First-principles data

LiLaTe2 [Pnma] by PBE => mean atomic volume 34.9 Å³/atom
RbCd4Sb3 [Cmcm] by r2SCAN+rVV10 => calculated density 6.04 g/cm^3, formation energy with respect to competing phases -6 meV/atom, atomization energy per atom 2.07 eV atom⁻¹, N(EF) 0.00 per eV per atom
YHg2 [P6/mmm] by r2SCAN => bulk elastic modulus 74 GPa
AgIO3 [R3c] by r2SCAN+rVV10 => magnetic moment 0.00 Bohr magnetons per atom
UNpMnB6 [Pbam] by r2SCAN => E_f -0.54 eV atom⁻¹
Bi3NF6 [Pbcm] by r2SCAN+rVV10 => calculated minimum direct band gap 2.34 eV
Sr3Pt17Au5 [C2/m] by r2SCAN => magnetic moment 0.00 Bohr magnetons per atom
Li4CaPb2 [R-3m], non-spin-polarized by r2SCAN => calculated density 5.38 g/cm^3, atomization energy per atom 2.43 eV atom⁻¹, N(EF) 0.21 per eV per atom
HfMn6Ge6 [P6/mmm] by r2SCAN => E_f -0.26 eV atom⁻¹
NbVO2 [R-3m] by PBE => bulk elastic modulus 246 GPa
ZrTcP [Pnma] by r2SCAN => E_f -1.09 eV atom⁻¹
CsMgF3 [Pm-3m] by r2SCAN+rVV10 => E_f -3.52 eV atom⁻¹
CuFeS2 [Fmm2] by a study of an altermagnet's splitting in HSE06 (with r2SCAN's k-mesh correction) (remark: from a coarse k-mesh) => mean AM spin splitting at the HSE06 level 0.086 eV
Fe2W3O12 [Pbcn] by r2SCAN+U => mean atomic volume 16.8 Å³/atom
BaSrCd(CN)6 [P1] by r2SCAN => mean atomic volume 20.6 Å³/atom
SrFe2O4 [Ama2] by r2SCAN => calculated density 4.16 g/cm^3, atomization energy per atom 5.35 eV atom⁻¹
RbNa2As [Pmmn] by HSEsol => E_f -0.42 eV atom⁻¹
YAuZn [Imm2] by r2SCAN => mean atomic volume 20.5 Å³/atom
BaPbWO5 [C2/m] by r2SCAN => mean atomic volume 17.6 Å³/atom
Bi4Si3O12 [I-43d] by r2SCAN => E_f -2.18 eV atom⁻¹
RbLaF4 [P4/mmm] by PBEsol => calculated minimum direct band gap 6.40 eV
SrCN3H3 [P63/m] by PBE => E_f -0.52 eV atom⁻¹
K35F37 [P-1] by r2SCAN+rVV10 => magnetic moment 0.00 Bohr magnetons per atom
Ba2RhIrN2 [P-3m1] by r2SCAN+rVV10 => mean atomic volume 25.6 Å³/atom
Co2TcO4 [Imm2] by r2SCAN+U => largest site-resolved magnetic moment 2.56 μ_B, μ_0M_s 0.00 T, ferromagnetic stabilization energy relative to the lowest competing magnetic order -87.1 meV per magnetic atom
HoCd2Si2 [I4/mmm] by r2SCAN => mean atomic volume 20.4 Å³/atom
Ag3TaSe4 [I-42m] by vdW-DF-cx => magnetic moment 0.00 Bohr magnetons per atom
Ta4ReSb4 [I4/m] by r2SCAN => magnetic moment 0.00 Bohr magnetons per atom
ScUO4 [C2/c] by HSE06 => calculated VBM–CBM gap 2.65 eV
NaInSe2 [I-42d] by r2SCANh => magnetic moment 0.00 Bohr magnetons per atom
Ti2RuOs4Ge3 [R-3m] by r2SCAN => mean atomic volume 14.0 Å³/atom
RhTeCl [Pmmn] by r2SCAN+rVV10 => mean atomic volume 23.2 Å³/atom